Calculated properties

DFT-HSE06 gives a Ga substitutional on Sn in Mg2SnZnO4 (Pm, #6) (1 in 4) a calculated widest gap near the Fermi level of 1.995 eV and a calculated gap between filled and empty levels of 0.000 eV. DFT-r2SCAN predicts that KAcCl4 (Fd-3m, #227) has a volume of 31.3 Å³ per atom. DFT-r2SCAN gives ordered Mg0.5Zn0.25Cd0.25S0.25Se0.75 (Cm, #8) a volume of 25.0 Å³ per atom. optB88-vdW gives the (001) face of β-LiSn (10.7 Å film) (remark: doubtful) a density of states within about 0.2 eV of the Fermi level of 0.486 states/eV per atom.